## Ta2Sc3N6 in C2/m, #12
DFT-PBEsol results
volume: 11.4 Å³ per atom

## scheelite-type ZnSrF4
DFT-r2SCAN results
electronic permittivity by r2SCAN: 2.22

## Ca3Ga2N4 in C2/c
r2SCAN+rVV10 results
mean mass of the heavier carrier: 0.78 mₑ

## strontium dioxide in I4/mmm, #139
DFT-r2SCAN results
static dielectric constant: 12.2

## ThCr2Si2-type Co2ScSi2, element: Sc
r2SCAN+rVV10, harmonic results
root-mean-square displacement of Sc along one axis at 298 K by r2SCAN: 0.074 Å

## BiAsO3 in Cc, #9
r2SCAN+rVV10 results
change of the mean refractive index with pressure: 45.43 10⁻³ per GPa
largest stress-optic coefficient: 32.87 per TPa
largest acousto-optic figure of merit for longitudinal sound: 121.97 10⁻¹⁵ s³/kg
largest Brillouin figure n⁷p²/ρv: 1025 10⁻⁹ m² s/kg

## GaLuCsF7 in P4mm, #99
r2SCAN, of the electrons alone, at long wavelengths results
refractive index: 1.456
birefringence: 0.011

## KBO2 in R-3c
r2SCAN+rVV10 results
static dielectric constant: 5.1